DFT results

Task: estimate the PET-OMAD-S (machine-learned potential) result for rhombohedral CuGePSe(11-20) in #160 (17.3 Å thin film).
Answer: surface energy per unit area 0.6 J m-2

Task: estimate the PET-MAD-S 1.6 (machine-learned potential) result for a (10-10)-oriented surface of trigonal Rh<sub>2</sub>Pd<sub>7</sub> intermetallic in #162 (16.3 Å thin film).
Answer: surface energy per unit area 2.1 J m-2

Task: estimate the DFT-LDA result for the (110) surface of UAs in Pm-3m (9.8 Å film) (remark: doubtful: it includes the strain energy of another functional's geometry).
Answer: surface energy per unit area 1.3 J m-2

Q: What does PET-OMat-S (machine-learned potential) give for a (101)-oriented surface of tetragonal Ta<sub>4</sub>FePt intermetallic in #124 (7.9 Å thin film)?
A: The surface energy per unit area is 2.4 J m-2.

Q: What does DFT-LDA give for tetragonal lanthanum cobalt phosphide oxide(100) in #129 (3.9 Å thin film) (remark: doubtful: it includes the strain energy of another functional's geometry)?
A: The surface energy per unit area is 1.2 J m-2.

Q: What does r²SCAN give for hexagonal yttrium tin carbide Y<sub>2</sub>SnC(10-10) in #194 (6.2 Å thin film)?
A: The surface energy per unit area is 1.3 J m-2.

Task: estimate the GGA-PBEsol result for the (110) surface of CaAuGa in C2/m (7.8 Å film).
Answer: surface energy per unit area 1.3 J m-2

Task: estimate the MS-PBEl result for trigonal Zr<sub>2</sub>TaC<sub>2</sub>N(11-20) in #156 (9.7 Å thin film) (remark: doubtful: it includes the strain energy of another functional's geometry).
Answer: surface energy per unit area 2.9 J m-2

Q: What does HISS give for the (110) surface of Y3Te2Se in I4/mmm (11.8 Å film) (remark: doubtful: it includes the strain energy of another functional's geometry)?
A: The surface energy per unit area is 0.4 J m-2.

Q: What does MACE-MPA-0 (machine-learned potential) give for monoclinic ruthenium platinum oxide RuPtO<sub>4</sub>(010) in #14 (6.7 Å thin film)?
A: The surface energy per unit area is 1.2 J m-2.

Q: What does HSE give for the (11-20) surface of PbSnO3 in R-3 (5.5 Å film)?
A: The surface energy per unit area is 0.6 J m-2.

Task: estimate the HSE result for the (101) surface of TiZn in P4/mmm (18.0 Å film) (remark: doubtful: it includes the strain energy of another functional's geometry).
Answer: surface energy per unit area 2.0 J m-2

Q: What does GGA-PBEsol give for a (001)-oriented surface of monoclinic Mg<sub>5</sub>YAg<sub>6</sub> intermetallic in #10 (7.1 Å thin film)?
A: The surface energy per unit area is 0.9 J m-2.

Task: estimate the PBEsol+D3(BJ) result for the (11-20) surface of InGa4P4As in R3m (7.9 Å film) (remark: doubtful: it includes the strain energy of another functional's geometry).
Answer: surface energy per unit area 1.0 J m-2

Q: What does GGA-PBEsol give for a (001)-oriented surface of orthorhombic Hf<sub>3</sub>Ni<sub>2</sub>Zn<sub>9</sub> intermetallic in #71 (10.9 Å thin film)?
A: The surface energy per unit area is 1.6 J m-2.

Task: estimate the GGA-PBEsol result for the (100) surface of Co2Pt2Cu3 in C2/m (10.2 Å film).
Answer: surface energy per unit area 2.4 J m-2

Task: estimate the MACE-MPA-0 (machine-learned potential) result for the (100) surface of RbKSb2S4 in C2 (15.2 Å film).
Answer: surface energy per unit area 0.2 J m-2

Q: What does HSE give for hexagonal tantalum tungsten nitride TaW<sub>3</sub>N<sub>4</sub>(11-20) in #187 (7.2 Å thin film) (remark: doubtful: it includes the strain energy of another functional's geometry)?
A: The surface energy per unit area is 2.1 J m-2.

Task: estimate the r²SCAN result for a (100)-oriented surface of tetragonal Mn<sub>4</sub>Co<sub>3</sub>Ni intermetallic in #139 (8.0 Å thin film).
Answer: surface energy per unit area 2.3 J m-2

Q: What does vdW-DF-cx give for the (100) surface of CaAg4Zn2 in I4/mmm (10.4 Å film) (remark: doubtful: it includes the strain energy of another functional's geometry)?
A: The surface energy per unit area is 1.4 J m-2.

Task: estimate the r²SCAN result for the (010) surface of InAlTe3 in Cc (12.9 Å film).
Answer: surface energy per unit area 0.3 J m-2

Task: estimate the GGA-PBEsol result for orthorhombic vanadium bismuth oxide VBiO<sub>3</sub>(100) in #62 (11.2 Å thin film).
Answer: surface energy per unit area 1.0 J m-2

Q: What does GGA-PBEsol give for tetragonal YRhNiB<sub>2</sub>C(100) in #119 (5.4 Å thin film)?
A: The surface energy per unit area is 2.5 J m-2.

Task: estimate the AM05 result for monoclinic copper bismuth oxide CuBiO<sub>2</sub>(010) in #12 (3.6 Å thin film) (remark: doubtful: it includes the strain energy of another functional's geometry).
Answer: surface energy per unit area 0.3 J m-2